{"formula": "monoclinic Cu5Ni", "sg": "No. 10", "xc": "PBEsol+SOC", "DOS within ~0.2 eV of E_F [states/eV per atom]": 0.425}
{"formula": "rhombohedral CuK4P2", "sg": "No. 166", "xc": "PET-OMat-S (machine-learned potential)", "bulk modulus [GPa]": 17}
{"formula": "tetragonal In8As7Sb", "sg": "No. 115", "case": "biaxially strained by +2.4% in the (001) plane", "xc": "LDA", "calculated bandgap [eV]": 0.00}
{"formula": "trigonal PtNiBa2S6", "sg": "No. 156", "xc": "WC", "remark": "doubtful: it includes the strain energy of another functional's geometry", "heat of formation [eV atom⁻¹]": -1.02}
{"formula": "tetragonal Au2NiPd3", "sg": "No. 123", "case": "ISPIN = 1", "xc": "r²SCAN", "remark": "doubtful: it includes the strain energy of another functional's geometry", "total energy relative to the FM-initialised calculation [meV per Ni atom]": 293.1}
{"formula": "rhombohedral Ba2SbBr", "sg": "No. 166", "case": "at the lattice parameters of Ba2BiBr", "xc": "PBEsol", "shear modulus (VRH average) [GPa]": 12.03, "Young's modulus E in the Hill approximation [GPa]": 30.22, "elastic modulus C11 [GPa]": 42.94, "elastic modulus C12 [GPa]": 14.56, "elastic modulus C13 [GPa]": 14.88}
{"formula": "monoclinic CoPSe", "sg": "No. 14", "xc": "PBEsol", "average volume per atom [A^3/atom]": 14.4}
{"formula": "Co4Al3Ga", "sg": "P4/mmm", "case": "at 10 GPa", "xc": "PBEsol", "DOS within ~0.2 eV of E_F [states/eV per atom]": 0.466}
{"formula": "Sn4S3Te", "sg": "Amm2", "case": "+1.6% biaxial strain in the (100) plane, other dimensions held", "xc": "SevenNet-0 (machine-learned potential)", "E(ε) − E(0) [meV atom⁻¹]": 3.000, "average in-plane stress (tensile positive) [GPa]": 1.019}
{"formula": "cubic TiMg6O8", "sg": "No. 225", "xc": "rigid-ion Morse (force field)", "shear modulus (VRH average) [GPa]": 82.26, "Young's modulus E in the Hill approximation [GPa]": 206.5, "elastic modulus C11 [GPa]": 229.0, "elastic modulus C12 [GPa]": 96.32, "elastic modulus C44 [GPa]": 95.00, "Poisson's ratio (Voigt–Reuss–Hill average)": 0.255}
{"formula": "hexagonal GaS", "sg": "No. 194", "case": "initial structure: wurtzite", "xc": "PBEsol", "Fermi-surface average of v_F [10⁵ m/s]": 6.359}
{"formula": "monoclinic SnSr2H8", "sg": "No. 12", "xc": "r²SCAN", "threshold energy for strong absorption (10 per micrometer) [eV]": 3.916, "reflectivity at 589 nm [%]": 11.53, "RI at 589 nm": 2.028, "extinction coefficient at 589 nm": 0.000, "RI at 193 nm": 1.952, "extinction coefficient at 193 nm": 1.263}